Computed values

At the WC level, orthorhombic CdHgSeTe [Pmm2] shows a lowest optical phonon frequency at Γ (imaginary shown as negative) of 21.68 1/cm.
At the DFT (PBEsol) level, tetragonal Ti5FeZn4 [P4/mmm] shows a lowest optical phonon frequency at Γ (imaginary shown as negative) of 59.20 1/cm.
At the PET-MAD-S 1.6 (machine-learned potential) level, rhombohedral Li4CaBi2 [R-3m] shows a lowest optical phonon frequency at Γ (imaginary shown as negative) of 48.49 1/cm.
According to MACE-MPA-0 (machine-learned potential), LiLuNiGe [F-43m] has a lowest optical phonon frequency at Γ (imaginary shown as negative) of 159.1 1/cm.
At the MACE-MPA-0 (machine-learned potential) level, cubic MgErIr4 [F-43m] shows a lowest optical phonon frequency at Γ (imaginary shown as negative) of 47.25 1/cm.
According to DFT (LDA), hexagonal Cs2NbVS4 [P-6m2] has a lowest optical phonon frequency at Γ (imaginary shown as negative) of 50.37 1/cm.
At the hybrid DFT (HSE06) level, tetragonal Hf2MnIr2NiAl2 [P-4m2] shows a lowest optical phonon frequency at Γ (imaginary shown as negative) of 102.1 1/cm.
According to DFT (PBEsol), Sr2LuIn3O8 [R-3m] has a lowest optical phonon frequency at Γ (imaginary shown as negative) of 84.81 1/cm, a mean high-frequency relative permittivity of 4.142, a n_avg (long-wavelength limit, mean over directions) of 2.035 and a Δn (n_e − n_o) of 0.001.